We ran r²SCAN on monoclinic Ni2CuZn8 [C2/m, #12] and found that its average Bader volume per Ni atom is 12.7 Å³, its average Bader volume per Cu atom is 13.4 Å³ and its average Bader volume per Zn atom is 12.7 Å³.

We ran r²SCAN on tetragonal YbAg2 [I4/mmm, #139] and found that its average Bader volume per Yb atom is 16.6 Å³ and its average Bader volume per Ag atom is 23.6 Å³.

When orthorhombic YMg14Sn [Amm2, #38] is calculated with r²SCAN, the average Bader volume per Y atom is 21.9 Å³, the average Bader volume per Mg atom is 19.9 Å³ and the average Bader volume per Sn atom is 50.5 Å³.

When La2Cu3 [Cmce] is calculated with r²SCAN, the average Bader volume per La atom is 24.1 Å³ and the average Bader volume per Cu atom is 18.8 Å³.

When orthorhombic Li2FeBr4 [Cmmm, #65] is calculated with r2SCAN+U, the average Bader volume per Li atom is 3.9 Å³, the average Bader volume per Fe atom is 11.9 Å³ and the average Bader volume per Br atom is 35.9 Å³.

When Ag3GeF9 [C2/c] is calculated with r²SCAN, the average Bader volume per Ag atom is 17.4 Å³, the average Bader volume per Ge atom is 5.5 Å³ and the average Bader volume per F atom is 14.1 Å³.

We ran r²SCAN on monoclinic Pd2Au3Sn2 [C2/m, #12] and found that its average Bader volume per Pd atom is 17.5 Å³, its average Bader volume per Au atom is 19.6 Å³ and its average Bader volume per Sn atom is 16.9 Å³.

When double perovskite Sr2MnUO6 is calculated with r2SCAN+U, the average Bader volume per Sr atom is 16.6 Å³, the average Bader volume per Mn atom is 9.7 Å³, the average Bader volume per U atom is 13.9 Å³ and the average Bader volume per O atom is 14.3 Å³.

When Y5SiTe4 [I4/m] is calculated with r2SCAN+rVV10, the average Bader volume per Y atom is 17.0 Å³, the average Bader volume per Si atom is 36.6 Å³ and the average Bader volume per Te atom is 40.2 Å³.

When CaAsP2 [P-1] is calculated with r²SCAN, the average Bader volume per Ca atom is 14.1 Å³, the average Bader volume per As atom is 26.6 Å³ and the average Bader volume per P atom is 22.3 Å³.

When hexagonal LiBaP [P63/mmc, #194] is calculated with r2SCAN+rVV10, the average Bader volume per Li atom is 4.0 Å³, the average Bader volume per Ba atom is 28.8 Å³ and the average Bader volume per P atom is 43.3 Å³.

We ran r²SCAN on CsCuCdO2 [P2/c] and found that its average Bader volume per Cs atom is 34.8 Å³, its average Bader volume per Cu atom is 16.0 Å³, its average Bader volume per Cd atom is 16.7 Å³ and its average Bader volume per O atom is 15.7 Å³.